Q: What does DFT-HSE06 give for Hf2SrBa3Se6S2 (C2) (remark: doubtful: it includes the strain energy of another functional's geometry)?
A: The ΔH_mix relative to Ba3SrHf2S8 (C2) and Ba3SrHf2Se8 (C2) is -15.00 meV atom⁻¹.